r2SCAN gives NiCu$_3$ intermetallic [P4/mmm] a V$_{zz}$ at the Ni nucleus of -1.36 ×10²¹ V/m², a (V$_{xx}$ − V$_{yy}$)/V$_{zz}$ at the Ni site of 0.00, a Ni quadrupolar coupling magnitude of 5.32 MHz and a highest NQR transition frequency for Ni of 2.66 MHz.
r2SCAN+U gives strontium iron titanium oxide (Sr$_3$Fe$_2$TiO$_9$) [P4/mmm] a V$_{zz}$ at the Fe nucleus of -2.18 ×10²¹ V/m², a (V$_{xx}$ − V$_{yy}$)/V$_{zz}$ at the Fe site of 0.00, a V$_{zz}$ at the Ti nucleus of 2.74 ×10²¹ V/m², a (V$_{xx}$ − V$_{yy}$)/V$_{zz}$ at the Ti site of 0.00, a Ti quadrupolar coupling magnitude of 16.4 MHz and a highest NQR transition frequency for Ti of 3.51 MHz.
r2SCAN+rVV10 gives Y$_2$AtBr$_2$ [C2/m] a V$_{zz}$ at the At nucleus of 33.4 ×10²¹ V/m² and a (V$_{xx}$ − V$_{yy}$)/V$_{zz}$ at the At site of 0.01.
r2SCAN+rVV10 gives nickel tantalum telluride (NiTa$_4$Te$_4$) [Pbam] a V$_{zz}$ at the Ni nucleus of 6.64 ×10²¹ V/m², a (V$_{xx}$ − V$_{yy}$)/V$_{zz}$ at the Ni site of 0.01, a Ni quadrupolar coupling magnitude of 26.0 MHz and a highest NQR transition frequency for Ni of 13.0 MHz.
r2SCAN+rVV10 gives NaBeCl3 [P-1] a V$_{zz}$ at the Na nucleus of 0.65 ×10²¹ V/m², a (V$_{xx}$ − V$_{yy}$)/V$_{zz}$ at the Na site of 0.70, a Na quadrupolar coupling magnitude of 1.62 MHz, a highest NQR transition frequency for Na of 0.875 MHz, a V$_{zz}$ at the Be nucleus of -0.26 ×10²¹ V/m² and a (V$_{xx}$ − V$_{yy}$)/V$_{zz}$ at the Be site of 0.90.
r2SCAN predicts that CaY$_3$Pd$_{12}$ intermetallic [P4/mmm] has a V$_{zz}$ at the Ca nucleus of 0.11 ×10²¹ V/m², a (V$_{xx}$ − V$_{yy}$)/V$_{zz}$ at the Ca site of 0.00, a Ca quadrupolar coupling magnitude of 0.112 MHz and a highest NQR transition frequency for Ca of 0.024 MHz.
r2SCAN+U predicts that rubidium sodium molybdenum fluoride (RbNaMoF$_6$) [P-31c] has a V$_{zz}$ at the Rb nucleus of -3.11 ×10²¹ V/m², a (V$_{xx}$ − V$_{yy}$)/V$_{zz}$ at the Rb site of 0.00, a Rb quadrupolar coupling magnitude of 10.0 MHz, a highest NQR transition frequency for Rb of 5.01 MHz, a V$_{zz}$ at the Na nucleus of 0.44 ×10²¹ V/m² and a (V$_{xx}$ − V$_{yy}$)/V$_{zz}$ at the Na site of 0.00.
r2SCAN+rVV10 gives lanthanum yttrium telluride (LaY$_3$Te$_6$) [P2$_1$/m] a V$_{zz}$ at the La nucleus of -2.47 ×10²¹ V/m², a (V$_{xx}$ − V$_{yy}$)/V$_{zz}$ at the La site of 0.83, a La quadrupolar coupling magnitude of 12.3 MHz and a highest NQR transition frequency for La of 2.44 MHz.
r2SCAN predicts that In$_6$PoO$_{12}$ [R-3] has a V$_{zz}$ at the In nucleus of -11.8 ×10²¹ V/m², a (V$_{xx}$ − V$_{yy}$)/V$_{zz}$ at the In site of 0.49, an In quadrupolar coupling magnitude of 221 MHz, a highest NQR transition frequency for In of 36.0 MHz, a V$_{zz}$ at the Po nucleus of 4.78 ×10²¹ V/m² and a (V$_{xx}$ − V$_{yy}$)/V$_{zz}$ at the Po site of 0.00.
r2SCAN predicts that hexagonal Ti₄CuSnC₂ [P6̄m2] has a V$_{zz}$ at the Cu nucleus of -4.13 ×10²¹ V/m², a (V$_{xx}$ − V$_{yy}$)/V$_{zz}$ at the Cu site of 0.00, a Cu quadrupolar coupling magnitude of 22.0 MHz, a highest NQR transition frequency for Cu of 11.0 MHz, a V$_{zz}$ at the Sn nucleus of -28.9 ×10²¹ V/m² and a (V$_{xx}$ − V$_{yy}$)/V$_{zz}$ at the Sn site of 0.00.
r2SCAN gives Ca$_3$PdAg$_2$ intermetallic [P4/mmm] a V$_{zz}$ at the Pd nucleus of -1.22 ×10²¹ V/m², a (V$_{xx}$ − V$_{yy}$)/V$_{zz}$ at the Pd site of 0.00, a Pd quadrupolar coupling magnitude of 19.5 MHz, a highest NQR transition frequency for Pd of 5.86 MHz, a V$_{zz}$ at the Ag nucleus of 0.86 ×10²¹ V/m² and a (V$_{xx}$ − V$_{yy}$)/V$_{zz}$ at the Ag site of 0.00.
r2SCAN+rVV10 predicts that InAgTeS [I2$_1$2$_1$2$_1$] has a V$_{zz}$ at the Ag nucleus of -5.18 ×10²¹ V/m², a (V$_{xx}$ − V$_{yy}$)/V$_{zz}$ at the Ag site of 0.20, a V$_{zz}$ at the In nucleus of -2.03 ×10²¹ V/m², a (V$_{xx}$ − V$_{yy}$)/V$_{zz}$ at the In site of 0.80, an In quadrupolar coupling magnitude of 38.0 MHz and a highest NQR transition frequency for In of 5.98 MHz.
r2SCAN predicts that Ba2Zr6O13 [C2/m] has a V$_{zz}$ at the Ba nucleus of 9.53 ×10²¹ V/m², a (V$_{xx}$ − V$_{yy}$)/V$_{zz}$ at the Ba site of 0.60, a Ba quadrupolar coupling magnitude of 54.4 MHz and a highest NQR transition frequency for Ba of 28.7 MHz.
r2SCAN predicts that lanthanum palladium germanide (LaPd$_2$Ge$_2$) [I4/mmm] has a V$_{zz}$ at the La nucleus of -0.76 ×10²¹ V/m², a (V$_{xx}$ − V$_{yy}$)/V$_{zz}$ at the La site of 0.00, a La quadrupolar coupling magnitude of 3.80 MHz, a highest NQR transition frequency for La of 0.813 MHz, a V$_{zz}$ at the Ge nucleus of 6.49 ×10²¹ V/m² and a (V$_{xx}$ − V$_{yy}$)/V$_{zz}$ at the Ge site of 0.00.
r2SCAN gives Hf$_3$Ag$_2$ intermetallic [I4/mmm] a V$_{zz}$ at the Ag nucleus of -5.06 ×10²¹ V/m² and a (V$_{xx}$ − V$_{yy}$)/V$_{zz}$ at the Ag site of 0.00.
r2SCAN predicts that Ti2VSn [Ama2] has a V$_{zz}$ at the V nucleus of -1.01 ×10²¹ V/m², a (V$_{xx}$ − V$_{yy}$)/V$_{zz}$ at the V site of 0.88, a V quadrupolar coupling magnitude of 1.27 MHz, a highest NQR transition frequency for V of 0.250 MHz, a V$_{zz}$ at the Sn nucleus of 2.67 ×10²¹ V/m² and a (V$_{xx}$ − V$_{yy}$)/V$_{zz}$ at the Sn site of 0.05.